Computed values

We ran LAK on r2SCAN geometries on MgZnO2 (Pmc2₁) with 6.25% Ce substitution for Mg (1.3×10²¹ cm⁻³) (periodically doped ordered alloy, neutral impurities, r2SCAN cell parameters from before doping, excluding SOC) (remark: the same calculation in HSE06 missed its lab check) and found that its Burstein–Moss shift of the undoped host at the same electron concentration in the rigid-band approximation is 1.094 eV, its rigid-band conductivity effective mass of the pure host at the same free-electron density is 0.505 m_e and its bare plasma frequency ω_p of the pristine host under rigid-band n-type doping to the same carrier density is 1.90 eV.

When the recoil ejection of Mo from the surface of (100) surface of molybdenum, initially bare, with 10.1 nitrogen atoms added per square nanometer (outward kick perpendicular to the surface on the Mo atom (9 Mo-Mo plus 4 Mo-N surface bonds, 0.25 Å below the top atom), 0.79 nm² supercell at 0 K, one trajectory after 7.634 eV recoil) is calculated with r2SCAN molecular dynamics, the Mo rise (t = 14.73 fs) is 0.56 Å, the Mo rise (t = 27.81 fs) is 1.00 Å, the Mo rise (t = 47.46 fs) is 1.56 Å, the Mo rise (t = 69.92 fs) is 2.05 Å, the Mo rise (t = 97.99 fs) is 2.53 Å and the Mo rise (t = 131.67 fs) is 3.00 Å.